ordered Mg₀.₇₅Zn₀.₂₅O (#221) was studied in GGA-PBE, where its transverse wave speed c_T in a polycrystalline solid equals 4.899 km/s and its θ_D^el equals 756.0 K.
In3PAs2 (Imm2) was studied in PET-OMat-S (machine-learned potential), where its transverse wave speed c_T in a polycrystalline solid equals 2.331 km/s and its θ_D^el equals 252.7 K.
NaAg₃Ta₂Sb₂O₁₂ (#146) was studied in SevenNet-0 (machine-learned potential), where its transverse wave speed c_T in a polycrystalline solid equals 3.067 km/s and its θ_D^el equals 442.1 K.
ordered Mg₁.₅Zn₀.₅SnO₄ (#6) was studied in rigid-ion Morse (force field), where its transverse wave speed c_T in a polycrystalline solid equals 3.249 km/s and its θ_D^el equals 485.4 K.
Within GGA-PBEsol, ordered Cd₀.₇₅Hg₀.₂₅S₀.₂₅Te₀.₅Se₀.₂₅ (#8) is found to have a transverse wave speed c_T in a polycrystalline solid of 1.502 km/s and a θ_D^el of 161.8 K.
Within GGA-PBEsol, ThAl₂Pt (#63) is found to have a transverse wave speed c_T in a polycrystalline solid of 2.066 km/s and a θ_D^el of 255.2 K.
Ga4Sb3P (P-43m) was studied in PET-MAD-S 1.6 (machine-learned potential), where its transverse wave speed c_T in a polycrystalline solid equals 2.478 km/s and its θ_D^el equals 274.6 K.
NaAg₃Li₄S₄ (#215) was studied in PET-OMAD-S (machine-learned potential), where its transverse wave speed c_T in a polycrystalline solid equals 2.070 km/s and its θ_D^el equals 266.5 K.
Within GGA-PBE, AlAg₃ (#221) is found to have a transverse wave speed c_T in a polycrystalline solid of 1.782 km/s and a θ_D^el of 232.1 K.
NdMn₆Si₃Ge₃ (#156) was studied in MACE-MPA-0 (machine-learned potential), where its transverse wave speed c_T in a polycrystalline solid equals 3.440 km/s and its θ_D^el equals 466.6 K.
Pd2SeO (Fmmm) was studied in MACE-MPA-0 (machine-learned potential), where its transverse wave speed c_T in a polycrystalline solid equals 1.562 km/s and its θ_D^el equals 205.8 K.
Within PET-OMat-S+D3(BJ) (machine-learned potential), In₂ScGaAl₂N₆ (#8) is found to have a transverse wave speed c_T in a polycrystalline solid of 3.704 km/s and a θ_D^el of 525.9 K.
Ti₃Ta₂NbC₆ (#10) was studied in PET-OMAD-S (machine-learned potential), where its transverse wave speed c_T in a polycrystalline solid equals 4.262 km/s and its θ_D^el equals 644.1 K.
Y4TiNi3O12 (P-1) was studied in SevenNet-0 (machine-learned potential), where its transverse wave speed c_T in a polycrystalline solid equals 3.096 km/s and its θ_D^el equals 460.5 K.
ordered Na₃.₅Li₀.₅B₂O₅ (#1) was studied in MACE-MPA-0 (machine-learned potential), where its transverse wave speed c_T in a polycrystalline solid equals 2.758 km/s and its θ_D^el equals 405.7 K.
Within DFT-LDA, ordered InAl₀.₅Ga₀.₅O₃ (#146) is found to have a transverse wave speed c_T in a polycrystalline solid of 3.656 km/s and a θ_D^el of 554.4 K.